Simulation summary

1. tetragonal BiFPbSe2 in P4/nmm: hybrid DFT (HSE06) theoretical density 7.831 g/cm³, mean nearest-neighbour (NN) spacing 2.668 angstrom, a-axis length 4.136 angstrom, c-axis lattice parameter 14.70 angstrom, mean distance d_avg of the 4 nearest atoms from the Pb site 2.568 angstrom
2. ZrSnPt3Se10 in P3m1, -0.8% biaxial strain in the (0001) plane: r2SCAN+rVV10+SOC density of states within about 0.4 eV of the Fermi energy 0.123 states/eV per atom
3. C16H4Cl4N4 in P-1, -0.5% biaxial strain in the (010) plane: rVV10 (remark: doubtful) mh* (harmonic average over directions) 1.262 mₑ
4. monoclinic GeSi3Ti4 in P2/m: DFT (r2SCAN) distance from germanium to the closest atom in its first coordination shell 2.664 angstrom, longest Ge bond length in the first coordination shell 2.978 angstrom